Q: What does rev-vdW-DF2 give for (CH3)2NNH2 on Mo(110) with 2.7 preadsorbed CH2CHCH2 per nm² (cell cross-section 1.12 nm^2)?
A: The net atoms-in-molecules (AIM) charge of the adsorbate is -0.01 e, the ΔΦ (after minus before adsorption) is -0.66 eV and the highest harmonic wavenumber of the adsorbate is 3293 1/cm.